Calculated properties

| compound | case | method | remark | result |
|---|---|---|---|---|
| bare noncrystalline Al$_2$O$_3$ | inhibitor layer of (dimethylamino)trimethylsilane (bound by SiMe3(NMe2) → SiC4H12N* + CH3*), A = 1.11 nm² per cell | r2SCAN+rVV10 | this method missed its lab check on layers' densities and losses; one more molecule would fit; one patch of a glass that a learned potential made | saturation coverage (until sites run out or further molecules gain over 0.6 eV less than the first) 0.9 molecules per nm² |
| pristine W(110) | reaction WF6 → WF5* + F* at a full inhibitor layer of acetylacetone (enol) (bound by Hacac → C5H7O2* + ½ H2; 2.7 per nm²), in-plane cell area 1.48 nm², pressure of the gas 10 Pa | transition-state theory on r2SCAN+rVV10 | not checked against measurements; the adsorbed precursor is ionized, so this holds only at about one per cell; the inhibitors move aside, over an unknown barrier; the top may be a constrained point on the way into the layer; with estimated vibrations | log10 of the prefactor of the reaction from the adsorbed state in s⁻¹ (400 °C) 11.0; log10 of the rate constant of the reaction from the adsorbed state in s⁻¹ (400 °C) 2.6 |
| clean TiN(100) | bis(N,N'-diisopropylacetamidinato)manganese adsorbed on a full inhibitor layer of aniline (bound by aniline → C6H6N* + ½ H2; 4.5 per nm²), less one molecule per cell,, A = 1.78 nm² per cell | optB88-vdW//r2SCAN+rVV10 | not checked against measurements | molecular adsorption energy (negative if bound) -1.19 eV |
| bare TaN(100) (cubic, distorted) | reaction MoO2Cl2 → MoO2Cl* + Cl* at a full inhibitor layer of (dimethylamino)trimethylsilane (bound by SiMe3(NMe2) → SiC5H14N* + ½ H2; 1.9 per nm²), in-plane cell area 1.54 nm², pressure of the gas 10 Pa | transition-state theory on r2SCAN+rVV10 | not checked against measurements; an unconfirmed saddle; its electronic state is in doubt; the ideal slab's distortion is peculiar to this cell; the product can fall back, so it assumes a further step that takes 1 s; with estimated vibrations | log10 of the net rate per site in s⁻¹, ignoring competing reactions (250 °C) 3.7; log10 of the net rate per site in s⁻¹, ignoring competing reactions (400 °C) 3.1; log10 of the net rate per site in s⁻¹, ignoring competing reactions (550 °C) 2.7 |
| amorphous SiO$_2$ film surface with an areal OH density of 4.1/nm² | reaction O-H* + Co(iPr-amd)2 → O-Co(iPr-amd)* + HiPr-amd (Co(iPr-amd)2 = bis(N,N'-diisopropylacetamidinato)cobalt) at a full inhibitor layer of (dimethylamino)trimethylsilane (bound by SiMe3(NMe2) + H* → SiC3H9* + C2H7N; 2.8 per nm²), less one molecule per cell,, A = 1.45 nm² per cell | r2SCAN+rVV10 | one patch of a glass that a learned potential made; the slab has a lower form | reacting H-N distance at the transition state 1.25 Å; reacting Co-O distance at the transition state 2.67 Å; reacting O-H distance at the transition state 1.24 Å; reacting Co-N distance at the transition state (shorter of two) 1.95 Å; reacting Co-N distance at the transition state (longer of two) 2.39 Å |
| adsorbate-free (111) surface of CoSi$_2$ whose outermost trilayer is Si-Co-Si | MoO2Cl2 adsorbed on a full inhibitor layer of (dimethylamino)trimethylsilane (bound by SiMe3(NMe2) → SiC5H14N* + H*; 2.7 per nm²), in-plane cell area 1.10 nm², pressure of the gas 10 Pa | transition-state theory on rev-vdW-DF2//r2SCAN+rVV10 | not checked against measurements; it binds more strongly between the inhibitors; rates may be too high at low temperature; with estimated vibrations | log10 of the equilibrium fractional coverage by the intact molecule, ignoring reactions (400 °C) -9.8 |
| pristine Cu(110) | reaction Ru(tmm)(CO)3 → Ru(tmm)(CO)2* + CO* (Ru(tmm)(CO)3 = tricarbonyl(trimethylenemethane)ruthenium), A = 1.08 nm² per cell | RPBE//r2SCAN+rVV10 | r2SCAN+rVV10 missed its lab check on barriers; a higher saddle may lie on the way | transition-state energy (relative to the separated reactants) 0.80 eV |
| amorphous HfO$_2$ film surface with an areal OH density of 6.7/nm² | reaction [C4H10O3Si]H* + Hf(NMe2)4 → [C4H10O3Si]Hf(NMe2)3* + HNMe2 (Hf(NMe2)4 = tetrakis(dimethylamido)hafnium) at a full inhibitor layer of butyltrihydroxysilane (bound by Si(nBu)(OH)3 + OH* → SiC4H11O3* + H2O; 4.2 per nm²), in-plane cell area 1.19 nm², pressure of the gas 10 Pa | transition-state theory on ωB97M-V//r2SCAN+rVV10 | not checked against measurements; one patch of a glass that a learned potential made; the reference layer relaxed to a lower form; with estimated vibrations | Arrhenius activation energy of the reaction from the adsorbed state (250 °C) 0.28 eV; log10 of the rate constant of the reaction from the adsorbed state in s⁻¹ (250 °C) 6.6; log10 of the reverse rate constant in s⁻¹ (250 °C) 3.0; log10 of the reaction probability per collision (250 °C) -5.6 |
| amorphous Ta$_2$O$_5$ film surface with an areal OH density of 4.7/nm² | reaction O-H* + Ru(PhEt)(Et-chd) → O-Ru(Et-chd)(PhEt·H)* (Ru(PhEt)(Et-chd) = (1-ethyl-1,4-cyclohexadiene)(ethylbenzene)ruthenium), in-plane cell area 1.27 nm², pressure of the gas 10 Pa | transition-state theory on r2SCAN+rVV10 | this method missed its lab check on sticking probabilities; a lower path may exist; one patch of a glass that a learned potential made; the path runs on past a lower product; the product can fall back, so it assumes a further step that takes 1 s; the slab has a lower form; with estimated vibrations | log10 of the net rate per site in s⁻¹, ignoring competing reactions (150 °C) -8.7; log10 of the net rate per site in s⁻¹, ignoring competing reactions (250 °C) -8.9; log10 of the net rate per site in s⁻¹, ignoring competing reactions (350 °C) -10.1; log10 of the net rate per site in s⁻¹, ignoring competing reactions (450 °C) -11.0 |
| H-terminated Si$_{0.5}$Ge$_{0.5}$(100)-(2×1) (one H per dimer atom) | reaction Si-H* + SiH3Cl → Si-Cl* + SiH4, A = 1.22 nm² per cell | r2SCAN+rVV10 | one random arrangement of the alloy | Si-Cl distance at the transition state (a bond that the reaction forms) 2.60 Å; Si-H distance at the transition state (a bond that the reaction forms) 1.61 Å; Si-H distance at the transition state (a bond that the reaction breaks) 1.65 Å; lower bound on the transition state's imaginary frequency 208 cm-1 |
| Si-H/NH-terminated β-Si$_3$N$_4$(0001) (6.0 and 6.0 nm⁻², respectively) | tricarbonyl(2,3-dimethylbutadiene)ruthenium adsorbed, A = 1.50 nm² per cell | rev-vdW-DF2//r2SCAN+rVV10 | not checked against measurements | molecular adsorption energy (negative if bound) -0.54 eV |
| pristine Co(0001) | reaction CoCp(CO)2 → Co(CO)2* + C5H5* (CoCp(CO)2 = dicarbonyl(cyclopentadienyl)cobalt) at a full inhibitor layer of butanethiol (bound by BuSH → C4H9S* + ½ H2; 6.1 per nm²), in-plane cell area 1.47 nm², pressure of the gas 10 Pa | transition-state theory on rev-vdW-DF2//r2SCAN+rVV10 | not checked against measurements; from a constrained structure, not a true saddle; the final products' energy is unknown; the inhibitors move aside, over an unknown barrier; the top may be a constrained point on the way into the layer; with estimated vibrations | log10 of the net rate per site in s⁻¹, ignoring competing reactions (150 °C) -48.2; log10 of the net rate per site in s⁻¹, ignoring competing reactions (250 °C) -39.2; log10 of the net rate per site in s⁻¹, ignoring competing reactions (350 °C) -33.1 |
| Mo(110), with half a layer of O in threefold hollows (2×1) | reaction [C6H5N]H* + Ru(EtCp)2 → [C6H5N]Ru(EtCp)* + EtCpH (Ru(EtCp)2 = bis(ethylcyclopentadienyl)ruthenium) at a full inhibitor layer of aniline (bound by aniline → C6H6N* + ½ H2; 3.9 per nm²), less one molecule per cell,, 1.82 nm² cell, gas at 10 Pa | transition-state theory on optB88-vdW//r2SCAN+rVV10 | not checked against measurements; from a constrained structure, not a true saddle; the final products' energy is unknown; with estimated vibrations | log10 of the net rate per site in s⁻¹, ignoring competing reactions (150 °C) -43.8; log10 of the net rate per site in s⁻¹, ignoring competing reactions (250 °C) -35.6; log10 of the net rate per site in s⁻¹, ignoring competing reactions (350 °C) -30.0 |
| pristine Ru(0001) | reaction CoCp2 → C10H9Co* + H* (by C-H scission; CoCp2 = bis(cyclopentadienyl)cobalt) at a full inhibitor layer of aniline (bound by aniline → C6H6N* + ½ H2; 1.9 per nm²), A = 1.57 nm² per cell | r2SCAN+rVV10 | - | reacting C-H distance at the transition state 1.41 Å; reacting H-Ru distance at the transition state 1.68 Å; reacting C-Ru distance at the transition state 2.09 Å |
| AlN(0001), with NH2 on three in four of the top Al atoms and NH3 on the rest, carrying the product of Ru(chd)(CO)3 → Ru(chd)(CO)2* + CO | reaction Ru(chd)(CO)2* + H2 → RuH(CO)2(chd·H)*, A = 1.00 nm² per cell | optB88-vdW//r2SCAN+rVV10 | not checked against measurements; the polar slab has an unscreened field; the surface rearranged as it relaxed | activation barrier (from the adsorbed state) 0.51 eV; transition-state energy (relative to the separated reactants) 0.15 eV; reaction energy (from the separated reactants to the adsorbed products) -0.66 eV |
| amorphous MoO$_3$ with 4.1 OH/nm² (model of the native oxide on Mo) | reaction MoCl5 → MoCl4* + Cl* at a full inhibitor layer of bis(dimethylamino)dimethylsilane (bound by SiMe2(NMe2)2 + H* → SiC4H12N* + C2H7N; 2.0 per nm²), A = 1.46 nm² per cell | rev-vdW-DF2//r2SCAN+rVV10 | not checked against measurements; a product has no bond to the surface, and might desorb; a surface atom is drawn up, over an unknown barrier; one patch of a glass that a learned potential made | reaction energy (from the separated reactants to the adsorbed products) -1.36 eV |